Crystal  System  Functional  Remark  Result
free-standing (101) slab of tetragonal (P42/nmc) ZrO2 with 5 cation layers  indexed on a 3.6 × 3.6 × 5.2 Å cell, with 1 × (3 O replaced by 2 N) on each face per 45 Å² cell  r2SCAN on r2SCAN+rVV10 geometries  not checked against measurements  energy of the crystal that it was cut from relative to the bulk monoclinic (P21/c) phase 79.8 meV per cation
isolated slab with 8 metal-atom layers built from bulk ferroelectric Pca21 Hf0.5Zr0.5O2 in the (111) orientation  polar axis c, Hf and Zr in alternate planes, in-plane lattice relaxed, with areas as cut, bare  r2SCAN+rVV10  not checked against measurements  energy of the crystal that it was cut from relative to the bulk monoclinic (P21/c) phase 38.7 meV per cation; vacuum level at the polarization's positive face minus that at its negative face -3.29 eV
free-standing (001) slab of tetragonal (P42/nmc) HfO2 with 4 cation layers  indexed on a 3.6 × 3.6 × 5.2 Å cell, with 2 H2O taken up on each face per 25 Å² cell  PBEsol on r2SCAN+rVV10 geometries  not checked against measurements  energy of the crystal that it was cut from relative to the bulk monoclinic (P21/c) phase 134.8 meV per cation